Relaxed structures from a DFT study of P on Si's site at the Si core of the Lomer edge dislocation in SiC (F-43m)

They can include metastable forms and reference structures, such as a clean host or a free molecule. Learned potentials proposed many of the starting structures, and made any amorphous part.

The defect in the dipole's cell (C280PSi279, charge -1), relaxed in r2SCAN:
560
Lattice="15.3561 -15.482 -1.5404 15.3562 15.482 1.5401 0 0 12.3218" pbc="T T T"
Si 15.316 -13.819 0
C 13.918 -12.652 0
C 16.972 -12.725 0.001
Si 15.752 -9.398 0.001
Si 18.835 -9.445 0
Si 12.74 -9.321 0.001
Si 9.73 -9.211 0.001
C 20.434 -8.355 0.001
C 14.278 -8.266 0
C 17.318 -8.309 0
C 8.187 -8.197 0.001
C 11.27 -8.208 0.001
Si 6.649 -5.165 -0.001
Si 9.729 -5.161 -0.002
Si 12.74 -5.07 -0.001
Si 15.739 -4.991 0.001
Si 18.825 -4.952 0.002
Si 21.965 -4.886 0.001
Si 25.116 -4.884 0
C 8.182 -4.17 -0.004
C 11.195 -4.055 -0.002
C 5.187 -4.049 -0.007
C 14.167 -3.908 0.001
C 17.218 -3.862 0.001
C 20.341 -3.793 0.001
C 26.746 -3.791 -0.001
C 23.542 -3.694 0
Si 7.051 -1.022 0.001
Si 9.346 -1.032 0.006
Si 4.177 -0.673 0.004
Si 12.207 -0.674 0.002
Si 1.124 -0.582 0.001
Si 15.255 -0.584 0.001
Si 18.356 -0.521 0.001
Si 28.731 -0.517 0
Si 21.549 -0.372 0.001
Si 25.534 -0.369 0
C 15.068 -14.905 1.541
Si 14.076 -11.564 1.541
Si 17.127 -11.63 1.541
C 18.763 -10.564 1.542
C 15.666 -10.49 1.541
C 12.677 -10.375 1.541
Si 8.188 -7.185 1.54
Si 11.274 -7.186 1.54
Si 14.291 -7.195 1.54
Si 17.331 -7.193 1.542
Si 20.437 -7.201 1.541
Si 23.542 -7.204 1.54
C 6.641 -6.174 1.54
C 9.732 -6.173 1.539
C 12.777 -6.117 1.54
C 15.791 -6.085 1.541
C 18.87 -6.078 1.542
C 21.989 -6.038 1.541
Si 8.192 -3.172 1.54
Si 5.25 -3.013 1.54
Si 11.132 -3.014 1.541
Si 14.049 -2.821 1.542
Si 17.101 -2.758 1.542
Si 20.256 -2.666 1.542
Si 26.827 -2.667 1.539
Si 23.538 -2.537 1.541
C 6.774 -2.048 1.53
C 9.606 -2.048 1.539
C 3.931 -1.757 1.54
C 12.451 -1.758 1.54
C 15.471 -1.671 1.541
C 18.565 -1.614 1.541
C 28.527 -1.611 1.54
C 21.774 -1.483 1.541
C 25.314 -1.48 1.54
Si 6.244 1.442 1.545
Si 10.145 1.439 1.542
Si 3.051 1.6 1.542
Si 13.328 1.6 1.54
Si 16.414 1.661 1.541
Si 19.433 1.756 1.541
Si 27.65 1.757 1.54
Si 22.252 2.081 1.541
Si 24.831 2.083 1.54
C 8.185 2.411 1.54
C 4.784 2.652 1.541
C 11.595 2.657 1.537
C 14.761 2.76 1.539
C 17.813 2.831 1.54
C 20.699 3.046 1.541
C 26.386 3.047 1.54
C 23.542 3.32 1.541
Si 6.623 5.946 1.541
Si 9.75 5.945 1.54
Si 12.898 6.039 1.538
Si 15.978 6.084 1.539
Si 18.989 6.159 1.541
Si 22 6.27 1.541
C 8.187 7.11 1.54
C 11.296 7.13 1.539
C 14.414 7.179 1.539
C 17.453 7.219 1.54
C 20.46 7.274 1.541
Si 18.996 10.413 1.537
Si 12.904 10.531 1.539
Si 15.994 10.491 1.54
C 14.515 11.623 1.54
C 17.568 11.576 1.54
Si 15.316 -13.82 3.08
C 13.918 -12.652 3.081
C 16.972 -12.725 3.081
Si 15.752 -9.397 3.082
Si 18.834 -9.445 3.083
Si 12.739 -9.319 3.081
Si 9.729 -9.209 3.081
C 20.434 -8.355 3.082
C 14.277 -8.265 3.081
C 17.317 -8.309 3.083
C 8.186 -8.195 3.081
C 11.269 -8.206 3.081
Si 6.649 -5.161 3.081
Si 9.729 -5.159 3.08
Si 12.741 -5.07 3.081
Si 15.74 -4.99 3.082
Si 18.825 -4.952 3.082
Si 21.965 -4.885 3.081
Si 25.116 -4.884 3.08
C 8.187 -4.173 3.08
C 5.181 -4.055 3.08
C 11.198 -4.057 3.08
C 14.169 -3.908 3.081
C 17.219 -3.862 3.082
C 20.341 -3.793 3.082
C 26.746 -3.79 3.08
C 23.542 -3.694 3.081
Si 7.043 -1.033 3.08
Si 9.343 -1.034 3.08
Si 4.178 -0.673 3.081
Si 12.207 -0.675 3.08
Si 1.124 -0.582 3.08
Si 15.256 -0.584 3.081
Si 18.356 -0.521 3.082
Si 28.731 -0.517 3.08
Si 21.549 -0.372 3.082
Si 25.534 -0.369 3.08
C 5.899 0.376 3.081
C 10.482 0.377 3.079
C 2.8 0.515 3.082
C 13.58 0.517 3.079
C 16.666 0.577 3.08
C 19.76 0.673 3.081
C 27.328 0.675 3.081
C 22.723 1.066 3.081
C 24.362 1.067 3.081
Si 8.188 3.587 3.08
Si 4.912 3.765 3.082
Si 11.466 3.766 3.078
Si 14.605 3.852 3.079
Si 17.653 3.915 3.08
Si 20.605 4.095 3.081
Si 26.479 4.098 3.081
Si 23.542 4.284 3.081
C 6.596 4.783 3.081
C 9.777 4.783 3.079
C 12.969 4.923 3.078
C 16.065 4.995 3.079
C 19.052 5.107 3.081
C 22.012 5.268 3.081
C 25.073 5.268 3.081
Si 11.292 8.281 3.079
Si 14.401 8.29 3.079
Si 17.442 8.287 3.079
Si 20.457 8.294 3.081
C 9.741 9.446 3.08
C 12.862 9.408 3.079
C 15.943 9.401 3.08
C 18.957 9.369 3.079
Si 14.631 12.724 3.08
Si 17.687 12.662 3.081
C 16.267 13.812 3.08
C 15.069 -14.905 4.621
Si 14.077 -11.564 4.621
Si 17.128 -11.631 4.622
C 18.766 -10.568 4.625
C 15.667 -10.491 4.622
C 12.678 -10.375 4.62
Si 8.188 -7.185 4.621
Si 11.274 -7.186 4.621
Si 14.291 -7.195 4.622
Si 17.33 -7.192 4.622
Si 20.437 -7.2 4.622
Si 23.542 -7.204 4.62
C 6.641 -6.174 4.621
C 9.732 -6.173 4.622
C 12.777 -6.117 4.622
C 15.791 -6.084 4.622
C 18.87 -6.077 4.622
C 21.989 -6.038 4.621
Si 8.191 -3.172 4.62
Si 5.25 -3.013 4.621
Si 11.132 -3.014 4.62
Si 14.049 -2.82 4.621
Si 17.101 -2.757 4.622
Si 20.256 -2.666 4.622
Si 26.827 -2.667 4.62
Si 23.538 -2.537 4.621
C 6.773 -2.048 4.63
C 9.606 -2.048 4.621
C 3.931 -1.757 4.621
C 12.45 -1.758 4.621
C 15.471 -1.671 4.621
C 18.565 -1.614 4.622
C 28.527 -1.611 4.62
C 21.774 -1.483 4.622
C 25.314 -1.48 4.621
Si 6.244 1.442 4.617
Si 10.145 1.439 4.617
Si 3.051 1.6 4.62
Si 13.328 1.6 4.619
Si 16.414 1.661 4.62
Si 19.433 1.756 4.621
Si 27.65 1.757 4.621
Si 22.252 2.081 4.622
Si 24.831 2.082 4.621
C 8.185 2.411 4.619
C 4.784 2.652 4.623
C 11.595 2.658 4.618
C 14.761 2.76 4.619
C 17.813 2.831 4.62
C 20.699 3.046 4.622
C 26.386 3.047 4.62
C 23.542 3.32 4.621
Si 6.623 5.946 4.621
Si 9.75 5.945 4.619
Si 12.898 6.039 4.619
Si 15.979 6.085 4.62
Si 18.99 6.16 4.621
Si 22 6.272 4.621
C 8.187 7.11 4.62
C 11.297 7.13 4.619
C 14.415 7.179 4.619
C 17.455 7.221 4.621
C 20.46 7.275 4.621
Si 18.995 10.412 4.621
Si 12.905 10.532 4.62
Si 15.995 10.493 4.62
C 14.515 11.623 4.62
C 17.567 11.577 4.62
Si 15.318 -13.82 6.16
C 13.92 -12.652 6.161
C 16.976 -12.726 6.162
Si 15.753 -9.397 6.162
Si 18.835 -9.444 6.163
Si 12.741 -9.321 6.161
Si 9.73 -9.211 6.161
C 20.434 -8.355 6.162
C 14.278 -8.266 6.161
C 17.318 -8.308 6.163
C 8.187 -8.197 6.16
C 11.27 -8.208 6.16
Si 6.648 -5.165 6.162
Si 9.728 -5.16 6.163
Si 12.74 -5.07 6.162
Si 15.739 -4.99 6.162
Si 18.825 -4.952 6.163
Si 21.965 -4.885 6.162
Si 25.116 -4.884 6.161
C 8.182 -4.17 6.165
C 11.194 -4.055 6.163
C 5.187 -4.049 6.168
C 14.167 -3.907 6.162
C 17.218 -3.862 6.162
C 20.341 -3.793 6.162
C 26.746 -3.791 6.16
C 23.542 -3.694 6.161
Si 7.05 -1.023 6.158
Si 9.346 -1.032 6.154
Si 4.177 -0.673 6.158
Si 12.207 -0.674 6.159
Si 1.124 -0.582 6.16
Si 15.255 -0.584 6.161
Si 18.356 -0.521 6.162
Si 28.731 -0.517 6.16
Si 21.549 -0.372 6.162
Si 25.534 -0.369 6.161
C 5.902 0.378 6.163
C 10.48 0.379 6.16
C 2.801 0.515 6.162
C 13.579 0.518 6.159
C 16.665 0.577 6.161
C 19.759 0.673 6.161
C 27.328 0.675 6.161
C 22.723 1.066 6.162
C 24.362 1.067 6.161
Si 8.188 3.589 6.156
Si 4.917 3.76 6.164
Si 11.465 3.766 6.158
Si 14.604 3.852 6.159
Si 17.652 3.915 6.16
Si 20.605 4.095 6.161
Si 26.479 4.098 6.16
Si 23.542 4.284 6.161
C 6.597 4.782 6.162
C 9.776 4.783 6.159
C 12.968 4.923 6.159
C 16.064 4.995 6.159
C 19.052 5.107 6.161
C 22.012 5.268 6.161
C 25.073 5.268 6.161
Si 11.292 8.281 6.16
Si 14.401 8.29 6.16
Si 17.442 8.287 6.161
Si 20.457 8.294 6.161
C 9.741 9.446 6.16
C 12.862 9.408 6.16
C 15.943 9.401 6.16
C 18.957 9.369 6.163
Si 14.631 12.724 6.16
Si 17.687 12.662 6.16
C 16.266 13.812 6.16
C 15.073 -14.904 7.701
Si 14.078 -11.564 7.701
Si 17.13 -11.631 7.702
C 18.767 -10.566 7.703
C 15.668 -10.491 7.702
C 12.678 -10.375 7.701
Si 8.188 -7.189 7.701
Si 11.276 -7.189 7.7
Si 14.292 -7.196 7.702
Si 17.331 -7.192 7.703
Si 20.437 -7.2 7.702
Si 23.542 -7.204 7.701
C 6.64 -6.179 7.7
C 9.734 -6.178 7.7
C 12.778 -6.118 7.701
C 15.791 -6.085 7.702
C 18.87 -6.077 7.703
C 21.989 -6.038 7.702
Si 8.198 -3.188 7.707
Si 5.242 -3.019 7.71
Si 11.13 -3.015 7.702
Si 14.048 -2.822 7.702
Si 17.1 -2.758 7.703
Si 20.255 -2.666 7.703
Si 26.827 -2.667 7.7
Si 23.538 -2.537 7.702
C 9.593 -2.043 7.706
C 3.932 -1.76 7.7
C 12.445 -1.759 7.7
C 15.468 -1.671 7.702
C 18.564 -1.614 7.702
C 28.528 -1.611 7.701
C 21.774 -1.482 7.702
C 25.314 -1.48 7.701
Si 6.269 1.444 7.687
Si 10.135 1.444 7.693
Si 3.056 1.598 7.7
Si 13.324 1.6 7.698
Si 16.413 1.661 7.701
Si 19.432 1.756 7.701
Si 27.651 1.758 7.701
Si 22.252 2.081 7.702
Si 24.832 2.083 7.701
C 8.185 2.409 7.698
C 4.796 2.64 7.712
C 11.59 2.656 7.699
C 14.758 2.76 7.699
C 17.812 2.831 7.7
C 20.699 3.046 7.702
C 26.387 3.047 7.701
C 23.542 3.32 7.701
Si 6.624 5.947 7.701
Si 9.75 5.945 7.7
Si 12.897 6.039 7.699
Si 15.978 6.084 7.7
Si 18.989 6.159 7.701
Si 22 6.27 7.701
C 8.187 7.11 7.701
C 11.296 7.129 7.7
C 14.414 7.179 7.699
C 17.453 7.219 7.701
C 20.459 7.274 7.701
Si 18.996 10.413 7.704
Si 12.904 10.531 7.7
Si 15.994 10.491 7.7
C 14.515 11.623 7.701
C 17.567 11.576 7.7
C 6.78 -2.028 7.752
Si 15.318 -13.82 9.242
C 13.92 -12.652 9.242
C 16.976 -12.727 9.241
Si 15.753 -9.398 9.242
Si 18.835 -9.444 9.242
Si 12.741 -9.321 9.241
Si 9.73 -9.211 9.241
C 20.434 -8.355 9.242
C 14.279 -8.266 9.242
C 17.318 -8.308 9.242
C 8.187 -8.197 9.242
C 11.27 -8.209 9.241
Si 6.648 -5.173 9.242
Si 9.733 -5.17 9.241
Si 12.741 -5.072 9.242
Si 15.739 -4.991 9.243
Si 18.825 -4.952 9.243
Si 21.965 -4.885 9.242
Si 25.116 -4.884 9.241
C 8.188 -4.186 9.241
C 5.18 -4.062 9.242
C 11.195 -4.058 9.241
C 14.167 -3.907 9.242
C 17.218 -3.862 9.243
C 20.341 -3.793 9.243
C 26.745 -3.791 9.241
C 23.542 -3.694 9.242
P 7.053 -1.056 9.241
Si 9.358 -1.056 9.242
Si 4.163 -0.694 9.242
Si 12.207 -0.682 9.241
Si 1.124 -0.585 9.241
Si 15.253 -0.585 9.242
Si 18.355 -0.521 9.243
Si 28.731 -0.517 9.241
Si 21.548 -0.372 9.242
Si 25.534 -0.369 9.241
C 5.956 0.328 9.242
C 10.438 0.385 9.24
C 2.813 0.517 9.242
C 13.568 0.52 9.239
C 16.661 0.577 9.241
C 19.758 0.673 9.241
C 27.33 0.675 9.242
C 22.723 1.066 9.242
C 24.362 1.067 9.241
Si 8.187 3.59 9.241
Si 4.918 3.764 9.243
Si 11.464 3.766 9.239
Si 14.603 3.851 9.24
Si 17.652 3.915 9.241
Si 20.605 4.095 9.242
Si 26.479 4.097 9.241
Si 23.542 4.284 9.242
C 6.598 4.783 9.242
C 9.775 4.782 9.24
C 12.967 4.922 9.239
C 16.063 4.994 9.24
C 19.051 5.107 9.241
C 22.011 5.267 9.242
C 25.073 5.268 9.241
Si 11.291 8.281 9.24
Si 14.4 8.289 9.24
Si 17.44 8.284 9.241
Si 20.456 8.29 9.241
C 9.741 9.446 9.241
C 12.861 9.408 9.24
C 15.942 9.4 9.24
C 18.954 9.364 9.241
Si 14.631 12.723 9.24
Si 17.683 12.657 9.239
C 16.268 13.812 9.241
C 6.781 -2.028 10.73
C 15.069 -14.905 10.782
Si 14.077 -11.564 10.782
Si 17.128 -11.631 10.782
C 18.766 -10.568 10.78
C 15.667 -10.491 10.782
C 12.678 -10.375 10.782
Si 8.188 -7.189 10.782
Si 11.276 -7.189 10.782
Si 14.292 -7.196 10.782
Si 17.331 -7.192 10.783
Si 20.437 -7.2 10.783
Si 23.542 -7.204 10.782
C 6.641 -6.179 10.783
C 9.734 -6.178 10.783
C 12.778 -6.119 10.782
C 15.791 -6.085 10.783
C 18.87 -6.077 10.783
C 21.989 -6.038 10.782
Si 8.199 -3.188 10.775
Si 5.242 -3.019 10.773
Si 11.13 -3.016 10.78
Si 14.048 -2.822 10.783
Si 17.1 -2.758 10.783
Si 20.255 -2.666 10.783
Si 26.827 -2.667 10.781
Si 23.538 -2.537 10.782
C 9.594 -2.044 10.777
C 3.932 -1.76 10.783
C 12.445 -1.759 10.782
C 15.468 -1.671 10.782
C 18.564 -1.614 10.783
C 28.528 -1.611 10.781
C 21.774 -1.482 10.783
C 25.314 -1.48 10.782
Si 6.27 1.444 10.797
Si 10.134 1.444 10.788
Si 3.056 1.598 10.784
Si 13.324 1.6 10.782
Si 16.412 1.662 10.782
Si 19.432 1.756 10.782
Si 27.651 1.758 10.782
Si 22.252 2.081 10.783
Si 24.832 2.083 10.782
C 8.184 2.409 10.784
C 4.796 2.64 10.774
C 11.589 2.656 10.778
C 14.758 2.76 10.78
C 17.812 2.831 10.781
C 20.699 3.046 10.782
C 26.387 3.047 10.781
C 23.542 3.32 10.782
Si 6.624 5.947 10.783
Si 9.75 5.945 10.781
Si 12.897 6.039 10.78
Si 15.978 6.084 10.78
Si 18.989 6.159 10.782
Si 22 6.27 10.782
C 8.187 7.11 10.782
C 11.296 7.129 10.78
C 14.414 7.179 10.78
C 17.453 7.218 10.781
C 20.459 7.273 10.782
Si 18.991 10.405 10.782
Si 12.904 10.531 10.781
Si 15.993 10.49 10.781
C 14.515 11.622 10.781
C 17.567 11.575 10.781
C 5.902 0.377 12.321
C 10.48 0.379 12.32
C 2.801 0.515 12.323
C 13.579 0.518 12.32
C 16.665 0.577 12.321
C 19.759 0.673 12.322
C 27.328 0.675 12.322
C 22.723 1.066 12.323
C 24.362 1.068 12.322
Si 8.188 3.589 12.326
Si 4.917 3.761 12.322
Si 11.465 3.766 12.32
Si 14.604 3.851 12.321
Si 17.652 3.915 12.321
Si 20.605 4.095 12.323
Si 26.479 4.098 12.322
Si 23.542 4.284 12.322
C 6.597 4.782 12.322
C 9.776 4.783 12.32
C 12.967 4.923 12.319
C 16.064 4.994 12.32
C 19.051 5.107 12.322
C 22.012 5.267 12.323
C 25.073 5.268 12.322
Si 11.291 8.281 12.321
Si 14.4 8.289 12.32
Si 17.44 8.284 12.322
Si 20.456 8.29 12.323
C 9.741 9.446 12.321
C 12.861 9.408 12.321
C 15.942 9.4 12.321
C 18.954 9.364 12.322
Si 14.631 12.723 12.321
Si 17.683 12.657 12.323
C 16.268 13.812 12.322
